Crystal  Space group  Case  Theory  Remark  E_form [eV/atom]
FeAu2In2  P-3m1  -  PET-OMat-S (machine-learned potential)  -  0.04
Pb4SSe2Te  R3m  R3m order with 10% unlike pairs  r²SCAN+SOC  doubtful: it includes the strain energy of another functional's geometry  -0.52